We ran r2SCAN+rVV10 on a single quintuple layer of Al₂SSe₂ in the α-In₂Se₃ type with Se-Al-S-Al-Se atomic sheets from the bottom (uniform polarization reversal at fixed lattice, at the transition state) (remark: not checked against measurements) and found that its shortest Al-S bond distance (Al coordination number 6) is 2.22 angstrom, its maximum Al-S distance for Al with 6 neighbors is 3.41 angstrom and its Al–Se separation, Al with coordination 6 is 2.43 angstrom.

We ran r2SCAN+rVV10 on a single quintuple layer of Al₂S₂Se in the α-In₂Se₃ type with S-Al-Se-Al-S atomic sheets from the bottom (uniform polarization reversal at fixed lattice, at the transition state) (remark: not checked against measurements) and found that its shortest Al-S bond distance (Al coordination number 6) is 2.30 angstrom, its maximum Al-S distance for Al with 6 neighbors is 2.36 angstrom, its shortest Al-Se bond distance (Al coordination number 6) is 2.34 angstrom and its maximum Al-Se distance for Al with 6 neighbors is 3.45 angstrom.

We ran r2SCAN+rVV10 on a one-layer AlInS₂Se sheet isostructural with α-In₂Se₃, atomic layers S-Al-Se-In-S counted from the bottom (the polar form is the one with its fourfold metal below, uniform polarization reversal at fixed lattice, at the transition state) (remark: not checked against measurements) and found that its shortest Al-S bond distance (Al coordination number 6) is 2.36 angstrom, its maximum Al-S distance for Al with 6 neighbors is 2.44 angstrom, its shortest Al-Se bond distance (Al coordination number 6) is 2.64 angstrom, its maximum Al-Se distance for Al with 6 neighbors is 2.87 angstrom, its shortest In-S bond distance (In coordination number 4) is 2.47 angstrom and its maximum In-S distance for In with 4 neighbors is 2.51 angstrom.